First-principles data

formula; space group; functional; calculated direct band gap [eV]
LaSi2TaO8; I-4; DFT-PBE; 3.162